First-principles data

Task: estimate the HSE06 result for CuAgCdGeSTe3 [P1].
Answer: E_mix (ref. Cu2CdGeSTe3 and Ag2CdGeSTe3, both Cm) 1.550 meV per atom